DFT results

When Pd3Al [Pm-3m] is calculated with r2SCAN, the cell volume per atom is 14.5 A^3/atom.
We ran r²SCAN+rVV10 on AgV3Se6 [P-31m] and found that its cell volume per atom is 21.1 A^3/atom.
When Cs2Pb2O5 [C2/m] is calculated with r2SCAN, the cell volume per atom is 21.9 A^3/atom.
We ran r2SCAN on LiNiZnGa [F-43m] and found that its cell volume per atom is 12.3 A^3/atom.
When Mg4Mn2HfO8 [I4/mmm] is calculated with r²SCAN+U, the cell volume per atom is 11.0 A^3/atom.
We ran r²SCAN+rVV10 on Ra2MgMoO6 [P63mc] and found that its cell volume per atom is 14.3 A^3/atom.
When RbLi4Br5 [Cc] is calculated with r²SCAN+rVV10, the cell volume per atom is 27.9 A^3/atom.
We ran r2SCAN on Th2NiBi2F2 [P-4m2] and found that its cell volume per atom is 21.1 A^3/atom.
We ran PBE on Ba2EuMg3Cu3 [Amm2] and found that its cell volume per atom is 27.3 A^3/atom.
When ScNbS2 [R-3m] (spin polarization neglected) is calculated with r2SCAN, the cell volume per atom is 16.8 A^3/atom.
We ran PBE on Mg2RhAg [Fm-3m] and found that its cell volume per atom is 16.6 A^3/atom.
We ran r2SCAN on MgZrS2 [P3m1] and found that its cell volume per atom is 17.6 A^3/atom.